r2SCAN+U run on Ba4Mn3Po(PO4)8 (P-1) finished: formation energy from the elements = -2.6 eV per atom
r2SCAN+rVV10 run on Li2Ba2AgAsTe2 (P6_3mc) finished: formation energy from the elements = -1.3 eV per atom
r²SCAN run on Hg3WO5 (P3) finished: formation energy from the elements = -1.2 eV per atom
r2SCAN+rVV10 run on LiSbN2 (I4_1/amd) finished: formation energy from the elements = -0.1 eV per atom
r2SCAN+rVV10 run on KTi4O3N2 (R-3m) finished: formation energy from the elements = -2.5 eV per atom
r2SCAN+rVV10 run on CaAu3Ga4 (P4/mmm) finished: formation energy from the elements = -0.4 eV per atom
r²SCAN run on HfPt5Al (P4/mmm) finished: formation energy from the elements = -1.0 eV per atom
r²SCAN run on Ta8SbSe (P42/mmc) finished: formation energy from the elements = -0.1 eV per atom
r²SCAN run on BaMgCdTe3 (Cmcm) finished: formation energy from the elements = -1.2 eV per atom
r2SCANh run on NbRhSn half-Heusler finished: formation energy from the elements = -0.7 eV per atom
r2SCAN+rVV10 run on BiSe2 (C2/m) finished: formation energy from the elements = -0.3 eV per atom
r²SCAN run on Ca2Rh2Zn (Immm) finished: formation energy from the elements = -0.5 eV per atom
r²SCAN run on CaHfO3 (Im-3) finished: formation energy from the elements = -3.6 eV per atom; vs experiment: CaHfO3 (Pnma): formation enthalpy -433 kcal/mol (298 K)
r²SCAN run on La4Ni13Br (R-3m) finished: formation energy from the elements = -0.4 eV per atom
r2SCAN+U+rVV10 run on LuCu3O6 (C2/m) finished: formation energy from the elements = -1.3 eV per atom
rev-vdW-DF2 run on InBi (P4/nmm) finished: formation energy from the elements = 0.0 eV per atom